Formula; Case; Functional; Remark; ETS(covered) − ETS(clean), both relative to the gas phase [eV]
the reaction CH3CH2I* → C2H5* + I* on Ru(0001) precovered with 1.3 PhEt per nm²; 1.59 nm² cell, PhEt: ethylbenzene; optB88-vdW//rev-vdW-DF2; "the same calculation in rev-vdW-DF2 missed its lab check on clean surfaces' barriers; the clean surface's cell may differ in width"; 0.43